DFT results

2H-MoSe2 (space group P63/mmc), Cr on Mo's site by r²SCAN+rVV10 → unpaired-spin count for q = -1 1, local magnetic moment on the Cr atom in charge state -1, within its PAW sphere 1.89 μ_B
In-Ga-Zn oxide (amorphous, 3:1:1 metal atomic ratio), O atom (bonded to 3 In and 1 Ga; 3.30 Å from the defect) at an O vacancy (charge +2; the missing O was bonded to 2 In and 2 Zn; nearest metals In at 2.2 Å, In at 2.3 Å, Zn at 2.4 Å, Zn at 2.8 Å and Zn at 3.0 Å) by r2SCAN meta-GGA (remark: not checked against measurements; a learned potential made the glass; without the cell's charged background, about 0.2 eV higher per unit of positive charge; with the core hole its sign may differ) → initial-state O 1s core-level binding energy shift relative to the O average in the defect-free film 0.34 eV, initial-state ΔBE(O 1s) vs. the same atom without the defect 0.19 eV
regular indium-oxygen bond near the interface of amorphous Al2O3 on amorphous InGaZn4O7, 2.0 Å into the amorphous InGaZn4O7 from interface 2, total charge 0, reaction: In-O + H2O → In-OH + H-O by r²SCAN+rVV10 (remark: one path at one site in one model; not checked against measurements) → E_IS relative to neutral site + H2O(g) -0.13 eV, energy of the final state with respect to the neutral site plus free H2O 0.06 eV
Rh2 Si1 (space group Pnma), (110) slab, outer planes as cut: Rh/Si/Si/Rh at depths of 0.0/0.2/0.4/0.6 Å, axes: 5.5 × 3.9 × 7.4 Å by optB88-vdW//rev-vdW-DF2 (remark: not checked against measurements) → E_vac − E_F 4.80 eV
P21/c monoclinic phase of ZrO2 with La dopants on 3.12% of cation sites and Ta co-dopants on 3.12%, zero stress, one Zr30LaTaO64 special quasirandom structure (SQS) by r²SCAN+rVV10 (remark: not checked against measurements) → average high-frequency dielectric constant ε_∞ 4.92
NH2OH + GeH2(GeH3)2 → GeH(GeH3)2(ONH2) + H2 (in water), un-ionized molecules at 1 M in pure water, without explicit solvation by r²SCAN-D4/SMD//B3LYP-D4 (remark: checked against only a few measurements) → ΔG at 25 °C 3.6 kJ mol⁻¹
dissociation of adsorbed SiCl2F2 into SiClF2* and Cl* on Si-terminated NbSi2(10-12) by rev-vdW-DF2 → d_TS(Si-Cl), breaking bond 2.15 angstrom, imaginary frequency of the transition state (magnitude, rigid slab) 74 1/cm, net Bader charge of the adsorbate at the transition state -0.27 e, zero-point energy contribution to the forward activation barrier -0.02 eV
amorphous Si3N4 with 4.3 F and 4.3 NH per nm², etch step (*N)3SiF + HF(g) + HF(g) → (*N)2SiF2 + *NH + HF(g) (HF breaking the Si-N back bond, with a second HF as the proton's relay), at the Si that starts bonded to F at 1.58, N at 1.73, N at 1.77 and N at 1.80 Å, whose 1.80 Å bond breaks, 1.16 nm² cell by r²SCAN+rVV10 (remark: one patch of a glass that a learned potential made; one site of one small amorphous model; the surface is metastable, as it has a lower form; so low a frequency is only rough) → TS imaginary frequency (lower bound) 189 1/cm
CF3COOH on unpassivated NiAl(110), intact molecule, surface coverage 1.08 nm^-2 by rev-vdW-DF2 (remark: the same calculation in r2SCAN+rVV10 missed its lab check) → adsorption energy (negative if bound) -1.19 eV
pseudomorphic Mo/Rh(111) by rev-vdW-DF2 (remark: the same calculation in r2SCAN+rVV10 missed its lab check on wetting) → ΔE_f (ML 1) per atom vs. unstrained bulk metal, negative for wetting 0.17 eV, ΔE per atom for adding monolayer 2 from unstrained bulk metal 0.31 eV, ΔE per atom for adding monolayer 3 from unstrained bulk metal 0.38 eV, change in surface energy on adding the first monolayer, relative to the bulk metal 0.44 J m⁻², adsorption energy per atom of the first monolayer, free-atom reference (positive = exothermic) 6.59 eV, ΔE_bury per atom (first ML beneath one substrate layer) -0.82 eV
gas-phase reaction MgCp2(SMe2) → MgCp2 + Me2S by PBE0-D3(BJ) (remark: not checked against measurements) → ΔH_diss(298 K) of the bond 17.1 kJ mol⁻¹, reaction entropy at a temperature of 298 K and a pressure of 1 bar 146 J/(mol K)
In-doped Ge (Fd-3m, 6.8×10²⁰ cm⁻³, 1.56 at.% substitutional In), periodically doped with neutral impurities, r2SCAN cell parameters from before doping, excluding SOC, CB edge read at the L point by TASK on r²SCAN geometries (remark: not checked against measurements) → VBM position above E_F 0.343 eV, CBM position above E_F 1.051 eV